First-principles data

HSE06@PBE predicts that InGa2AlP4 in Pm has a computed minimum direct band gap of 1.856 eV.
GGA-PBE predicts that orthorhombic Ca3PbF8 in Cmmm (+3% biaxial strain parallel to (001), zero out-of-plane strain) has a computed minimum direct band gap of 4.998 eV.
r²SCAN predicts that rhombohedral Ba2Zr2Hf3O12 in R-3 has a computed minimum direct band gap of 4.981 eV.
HSE predicts that zinc-blende SiGe in F-43m (-0.75% biaxial strain in the (001) plane) has a computed minimum direct band gap of 2.265 eV.
HSE predicts that trigonal WSnS3Se in P3m1 (remark: doubtful: the step to a band edge, which was taken from another method's bands, may not hold here) has a computed minimum direct band gap of 1.744 eV.
HSE gives tetragonal ordered Sc0.5Al0.5N in P4/mmm (biaxial ε∥ = +3%, (100) plane) a computed minimum direct band gap of 1.758 eV.
PBE+SOC predicts that an isolated sheet of MoSSe (biaxial strain ε∥ = -1%) has a computed minimum direct band gap of 1.700 eV.
r²SCAN predicts that rhombohedral Mg2HfGeO6 in R3 has a computed minimum direct band gap of 4.695 eV.
Measurements on LaAlO3 (perovskite, R-3c) find a band gap of 5.6 eV. HSE gives trigonal LaAlO3 in P3m1 a computed minimum direct band gap of 3.973 eV.
PBE+D3(BJ) gives rhombohedral CdPtH6 in R-3m a computed minimum direct band gap of 3.396 eV.
GGA-PBE gives Si2COS in Cc (-0.8% uniaxial strain along [010]) a computed minimum direct band gap of 2.868 eV.
TPSS gives trigonal Hf2TiO6 in P-3m1 a computed minimum direct band gap of 2.148 eV.